Zr3Tl (Pm-3n), Bi substituting for Tl, 1 in 8 by PET-OMAD-S (machine-learned potential) → substitution energy E_sub -0.65 eV
rhombohedral K1 S1 Sc1 Te1 (11-20) (R3m, No. 160), 6.1 Å slab by PBE → ⟨d_NN⟩ 2.733 angstrom, z_max − z_min of the slab's atomic positions 5.111 angstrom, separation of the closest pair of atoms 2.430 angstrom